First-principles data

monoclinic ZrO2 (space group P21/c), La on Zr's site next to Ta on Zr's site, charge -1, spin 1/2, about C1 symmetry, nucleus: Zr with 7 O at 2.02 to 2.29 Å, 3.96 Å from the atom with the most spin / r2SCAN on HSE06 geometries / atomic spin population (Voronoi partitioning): 0.034 electrons
the reactant complex of the gas-phase oxidative addition RhCl(CO)2 + Cl2 → RhCl3(CO)2, singlet / r2SCAN-D4//ωB97X-D3(BJ) (remark: not checked against measurements) / H(298 K) − ΣH(free reactants, 298 K): -73.8 kJ/mol
isolated Co adatom on Mo(110) whose top layer contains Zn at a fraction of 1/4 / transition-state theory on r2SCAN+rVV10 (remark: not checked against measurements; the added element's arrangement is assumed; the prefactor is assumed, and may be tenfold off) / k$_{ex}$ per path, adatom ↔ surface atom (T = 25 °C): 0.12 s⁻¹ / k$_{ex}$ per path, adatom ↔ surface atom (T = 100 °C): 55 s⁻¹ / k$_{ex}$ per path, adatom ↔ surface atom (T = 250 °C): 61000 s⁻¹ / k$_{ex}$ per path, adatom ↔ surface atom (T = 400 °C): 3e+06 s⁻¹
a-InGaZnO$_4$ obtained at a quenching rate of 3 K ps⁻¹, O atom (of a hydroxyl; neighbours Ga at 1.89 Å (which has 4 O), Zn at 2.03 Å (4 O), Zn at 2.13 Å (5 O); H at 1.018 Å; 1.02 Å from the defect) at interstitial H (charge +1; as a hydroxyl; nearest metals Ga at 2.2 Å, Zn at 2.4 Å, Zn at 2.4 Å, Zn at 2.5 Å and In at 2.7 Å) / LAK on r2SCAN geometries (remark: such values missed their lab check; a learned potential made the glass; the sign means little, as η is near 1) / C_Q (e²qQ/h) of ¹⁷O: -4.00 MHz / asymmetry parameter η of the electric field gradient tensor: 0.94
an extra Pt atom in amorphous Ru37Ta37N26, relaxed from the largest voids, mean over sites / DFT (r2SCAN) (remark: this method missed its lab check; a learned potential made the glass; single hops understate the barrier to diffusion) / minimum single-hop barrier: 1.80 eV / solution energy at the saddle point of the lowest-barrier hop, relative to bulk Pt: 2.05 eV
surface decomposition of Al(C$_2$H$_5$)Cl* to Al(C$_2$H$_5$)* + Cl* on the Al termination of Ni$_2$Al$_3$(10$\bar{1}$1) / r2SCAN+rVV10//rev-vdW-DF2 (remark: this method puts whole depositions too far uphill) / ΔE$_{rxn}$ (species adsorbed separately): -0.48 eV
V$_2$AlC (space group P6$_3$/mmc, #194), Sc$_{Al}$ / PBEsol on r2SCAN geometries (remark: not checked against measurements) / dissolution energy of Sc with elemental bulk Sc and Al as reference states: 0.95 eV
AlI3 adsorbed on Al/Ni-terminated NiAl(110) precovered with 2.4 dmap per nm², 1.64 nm² cell, dmap: 1-dimethylamino-2-propoxide / rev-vdW-DF2 (remark: it may split as it lands; the layer has a lower arrangement that the search missed) / minimum adsorbate–surface Al–Ni distance: 2.33 Å / minimum Al-Al bond length between adsorbate and surface: 2.95 Å / minimum adsorbate–surface I–Ni distance: 2.70 Å / minimum adsorbate–surface I–Al distance: 2.97 Å / maximum Al-I bond length within the adsorbate: 2.79 Å
zinc-blende GaSb (space group F-43m), Cu on Ga's site, charge -2, no free-carrier scattering / PBEsol (partly with r2SCAN force constants) + T-matrix and Boltzmann transport (remark: the same calculation in r2SCAN missed its lab check on dopants that give free carriers; the defect's scattering is probably a little low; the host's gap nearly or wholly closes in this functional) / lattice heat conductivity for 1 × 10¹⁷ defects per cubic centimetre at 300 K: 29.9 W/(m K) / phonon thermal conductivity at 300 K and a defect density of 1 × 10¹⁸ cm⁻³: 29.9 W/(m K) / lattice thermal conductivity κ$_l$ (300 K, 1e19 defects/cm³): 29.2 W/(m K) / phonon thermal conductivity at 300 K and a defect density of 1 × 10²⁰ cm⁻³: 24.4 W/(m K) / κ$_L$ at 300 K with 1 × 10²¹ defects/cm³: 13.3 W/(m K)
cristobalite-like GeSe$_2$ (space group I$\bar{4}$2d, #122), Mn$_{Ge}$ / r2SCAN+rVV10 with HSE06 band edges (remark: less sure for a partly filled d or f shell; this method missed its lab check) / transition level ε(+/0) measured from the VBM: 0.29 eV / transition level ε(+/0) measured down from the CBM: 2.08 eV / transition level ε(0/-) measured from the VBM: 0.77 eV / transition level ε(0/-) measured down from the CBM: 1.60 eV / transition level ε(-/2-) measured from the VBM: 1.56 eV / transition level ε(-/2-) measured down from the CBM: 0.81 eV
TiSi$_2$ (space group Cmcm, #63), P$_{i}$, lowest-energy site, kick-out configuration: P on Si site with the Si atom ejected, P coordinated by 2 Si and 6 Ti, host Si off lattice sites / DFT (r2SCAN) / P Bader charge: -1.42 e / QTAIM atomic basin volume of P: 19.0 Å³
oxygen vacancy with an added hydrogen atom near the interface of orthorhombic Hf$_{0.5}$Zr$_{0.5}$O$_2$(100) deposited on amorphous SiO$_2$, distance from interface 1 into the amorphous SiO$_2$: 5.7 Å / DFT (r2SCAN) (remark: one site in one model; includes a wider rearrangement of the stack; the passivant doesn't stay bonded at the defect; not checked against measurements) / binding energy (positive if bound) relative to a free H atom (Fermi level at the VBM of orthorhombic Hf0.5Zr0.5O2): 3.39 eV
adsorbate-free Ir (111) facet, F atom (bonded to Ta; 3.1 Å above the adsorbate-free surface's top heavy atom; one of 2 alike) of intact adsorbed TaF5, coverage = 0.98/nm2 / PBEsol ΔSCF on r2SCAN+rVV10 geometries (remark: not checked against measurements) / ΔE$_B$(F 1s) + Φ(adsorbate-free surface), relative to the average over 5 F bonded to Ta in gaseous TaF$_5$: -3.00 eV
WS2 (space group P63/mmc), 2H polytype, in tension along [2-1-10], other stresses relaxed / r2SCAN+rVV10 (remark: the structure may change to another form before the highest stress) / length of the most stretched W–S bond at 15.3% tensile strain: 2.496 Å / length of the most stretched W–S bond at 15.6% tensile strain: 2.498 Å / length of the most stretched W–S bond at 15.9% tensile strain: 2.500 Å / length of the most stretched W–S bond at 16.2% tensile strain: 2.500 Å / length of the most stretched W–S bond at 16.6% tensile strain: 2.503 Å / length of the most stretched W–S bond at 16.9% tensile strain: 2.504 Å
zinc-blende GaP (space group F-43m), Hf on Ga's site, charge -1, spin 1, about C3v symmetry, nucleus: P with 4 Ga at 2.35 to 2.36 Å, 5.98 Å from the atom with the most spin, mean of 6 alike / r2SCAN on HSE06 geometries / atomic spin population (Voronoi partitioning): 0.011 electrons
clean RuAl(110), ordered monolayer of the carboxylic acid C12H25NO2 (R-COOH → RCOO* + ½ H2, R = 11-aminoundecyl) / rev-vdW-DF2 (remark: not checked against measurements; r2SCAN+rVV10's magnetism here may be an artefact; a small difference, which magnifies errors) / incremental reaction energy per added molecule (3.19 → 3.99 nm⁻², negative if exothermic): -2.8 eV / incremental reaction energy per added molecule (3.99 → 5.32 nm⁻², negative if exothermic): -2.5 eV
free-standing Hf$_{0.5}$Zr$_{0.5}$O$_2$ slab (parent phase: monoclinic P21/c, orientation: (110), cation layers: 8), 1 × (2 N replacing 3 O) per 38 Å² on each of the two faces, Hf planes alternating with Zr planes / r2SCAN+rVV10 (remark: not checked against measurements) / avg. cation Bader charge, cation layer no. 1 from higher-vacuum-level surface: 2.49 e / avg. cation Bader charge, cation layer no. 2 from higher-vacuum-level surface: 2.53 e / avg. cation Bader charge, cation layer no. 3 from higher-vacuum-level surface: 2.63 e / avg. cation Bader charge, cation layer no. 4 from higher-vacuum-level surface: 2.66 e / avg. cation Bader charge, cation layer no. 5 from higher-vacuum-level surface: 2.66 e / avg. cation Bader charge, cation layer no. 6 from higher-vacuum-level surface: 2.63 e
polar Pca2₁ HfO$_2$ with cation-site fractions of 6.25% Sr and 12.5% Nb, zero stress, one Hf$_{26}$Nb$_4$Sr$_2$O$_{64}$ special quasirandom structure (SQS) / r2SCAN+rVV10 / cell volume per cation: 33.61 Å³ / mean polar displacement of the anions from their fluorite sites: 0.262 Å
N2O adsorbed on Rh(111) precovered with 1.9 (MeCp) per nm², 1.57 nm² cell / rev-vdW-DF2 (remark: this method missed its lab check on clean surfaces) / adsorbate binding energy (negative = attractive): -0.83 eV
amorphous indium-gallium oxide (1:5 In:Ga), Ga atom (bonded to 4 O and 1 H; to 5 O without the defect; 1.88 Å from the defect) at an O vacancy holding one H (charge +1; as H on metal; the missing O was bonded to 4 Ga; nearest metals Ga at 1.9 Å, Ga at 2.1 Å, Ga at 2.5 Å, Ga at 2.7 Å and Ga at 3.0 Å) / LAK on r2SCAN geometries (remark: such values missed their lab check; a learned potential made the glass; the structure isn't a minimum in HSE06; includes a lasting rearrangement of the glass; the sign means little, as η is near 1) / nuclear quadrupole coupling constant C_Q of ⁷¹Ga: 10.6 MHz
GaAs, (Mg$_{Ga}$–V$_{As}$) defect complex, lowest-energy structure taken separately for each charge / hybrid DFT (HSE06) / thermodynamic transition level ε(0/-1) relative to the valence band maximum at a hydrostatic volumetric strain of -1.5%: 1.010 eV / charge transition level ε(0/-1) relative to the VBM at -2% biaxial strain in the (001) plane, most favorable defect orientation: 0.735 eV / (0/-1) charge transition level above the VBM at -1% strain under uniaxial stress along [110], most favorable defect orientation: 0.960 eV
am-Ga$_2$O$_3$, Ga atom (with a share of the trapped electrons; neighbours O at 1.88, 1.88 and 1.97 Å; nearest metal Ga at 2.45 Å; 3.74 Å from the defect) at interstitial H (charge -1; as a hydroxyl; nearest metals Ga at 2.3 Å, Ga at 2.5 Å, Ga at 2.7 Å, Ga at 2.8 Å and Ga at 3.0 Å) / HSE06 on r2SCAN geometries (remark: such values missed their lab check; a learned potential made the glass; metals trap two of the electrons; includes a lasting rearrangement of the glass) / nuclear quadrupole coupling constant C_Q of ⁷¹Ga: 25.2 MHz / asymmetry parameter η of the electric field gradient tensor: 0.54
the gas-phase dissociative ionization e⁻ + Ge(MeCp)2 → Ge(MeCp) + MeCp⁺ + 2 e⁻ / ωB97M-V//ωB97X-D3(BJ) (remark: not checked against measurements; a ground state's spin is unsure) / reaction threshold energy from thermochemistry at 0 K: 10.71 eV
TaC (space group Fm$\bar{3}$m, #225), fully relaxed (111)[11$\bar{2}$] shear deformation / DFT (PBEsol) (remark: past the first instability in r2SCAN) / τ$_{true}$ at shear strain γ = 14%: 33.4 GPa / τ$_{true}$ at shear strain γ = 17.5%: 39.5 GPa / τ$_{true}$ at shear strain γ = 21%: 44.1 GPa / τ$_{true}$ at shear strain γ = 24.5%: 47.0 GPa / τ$_{true}$ at shear strain γ = 28%: 49.7 GPa / τ$_{true}$ at shear strain γ = 31.5%: 52.3 GPa